[r2SCAN] Ta₅NbN₆ [Cm, No. 8]: minimum first-shell coordination distance d_min of Ta = 2.040 angstrom, maximum first-shell bond length around tantalum = 2.171 angstrom
[r2SCAN] TaVO5 [P21/m]: minimum first-shell coordination distance d_min of Ta = 1.858 angstrom, maximum first-shell bond length around tantalum = 2.237 angstrom